Simulation summary

According to r²SCAN, tetragonal K2CdSiTe4 [I-42m] (+3.6% shear, axes [110] and [001]) has a lowest optical-branch frequency at the BZ center (negative for an imaginary mode) of 45.22 cm^-1, a mean electronic dielectric constant ε∞ of 6.035 and a direction-averaged n(0) of 2.457.
At the HSE06 level, Sc4InGaC2 [P-6m2] shows a density of states within about 0.2 eV of the Fermi energy of 0.248 states/eV per atom.
At the PET-OMat-S (machine-learned potential) level, trigonal VTi2SiC4 [P3m1] (-0.5% [11-20] uniaxial strain) (remark: without LO-TO splitting) shows a highest-frequency Γ mode without LO–TO splitting of 752 cm^-1.
According to LDA, BiInO2S [P4mm] has a mean electronic dielectric constant ε∞ of 7.108, a direction-averaged n(0) of 2.666, a ne − no of -0.254 and a lowest optical-branch frequency at the BZ center (negative for an imaginary mode) of 81.10 cm^-1.
At the PET-OMat-S (machine-learned potential) level, trigonal ordered Cd0.75Mg0.25S0.5Se0.5 [P3m1] shows a lowest optical-branch frequency at the BZ center (negative for an imaginary mode) of 32.52 cm^-1, an orientation-averaged phonon thermal conductivity at room temperature of 6.956 W/m-K, a lattice thermal conductivity κ⊥ (normal to c) at room temperature of 7.538 W/m-K, a κL,c(300 K) of 5.792 W/m-K and a Tr(κL)/3 at room temperature with zero isotopic mass variance of 7.167 W/m-K.
At the HISS+SOC level, trigonal ScLiS2 [P3m1] shows a calculated bandgap of 3.44 eV.
According to HSE06, cubic Ca3PbF8 [Pm-3m] ((001) in-plane biaxial strain of +0.8%) has a calculated lowest direct bandgap of 7.026 eV.
According to r²SCAN, rhombohedral Be2Zn3S3Te2 [R3m] has an electron effective mass m* of 0.23 m0.
At the HISS level, CoNi8 [I4/mmm] shows a density of states within about 0.2 eV of the Fermi energy of 0.211 states/eV per atom, an electron spin polarization in an energy window around EF of 5.21 % and a maximum atom-resolved spin moment of 2.320 μ_B.
According to GGA-PBEsol, tetragonal LaYCdZn [P4mm] has a (ρλ)_avg over directions of 15.36 10⁻¹⁶ Ω m², a resistivity–mean free path product in the basal plane of 18.64 10⁻¹⁶ Ω m², a ρ × λ parallel to the c axis of 11.37 10⁻¹⁶ Ω m², a Poisson's ratio (Voigt–Reuss–Hill average) of 0.324, a longitudinal wave velocity of the polycrystalline aggregate of 3.599 km s⁻¹ and a transverse acoustic velocity vT in polycrystalline form of 1.838 km s⁻¹.
According to WC, Mg2NbRh4In [P4/mmm] (remark: doubtful: it includes the strain energy of another functional's geometry) has an E_form of -0.55 eV atom⁻¹.
At the r²SCAN level, tetragonal ScTi2Al4 [I4/mmm] shows a density of states within about 0.2 eV of the Fermi energy of 0.841 states/eV per atom.
According to HISS, orthorhombic Ga3NP2 [Pmm2] has a calculated lowest direct bandgap of 0.651 eV.
According to GGA-PBEsol, hexagonal Al3PAs2 [P63mc] has a direction-averaged n(0) of 3.026.
According to r2SCAN+D3(BJ), monoclinic Li2H6S3O [Cm] (remark: doubtful: the cell and its end members may not have kept one structure) has an energy relative to the composition-weighted average of LiH3O2 and LiH3S2 in their C2/m forms of 57.63 meV/atom.
According to AM05, monoclinic ordered Hf0.5Ti0.5MoN2 [P2/m] has a density of states within about 0.2 eV of the Fermi energy of 0.332 states/eV per atom.